Computed values

compound & space group & system & method & result \\
\hline
rock-salt SrS & Fm$\bar{3}$m & - & AM05 & shear modulus (Hill average) 33.56 GPa; Young's modulus (Hill average) 82.42 GPa; elastic constant C11 114.7 GPa; elastic constant C12 18.34 GPa; elastic constant C44 26.26 GPa \\
HfTiSe$_2$Te$_2$ & - & sheet, -1.2% uniaxial strain in its plane, at right angles to a shortest lattice vector & PBE & lattice constant a 3.734 Å; lattice constant b 6.473 Å; mean distance to the nearest neighbour 2.674 Å; height between the outermost atoms 3.643 Å; shortest distance from Ti to its first shell of neighbours 2.590 Å; longest distance from Ti to its first shell of neighbours 2.800 Å \\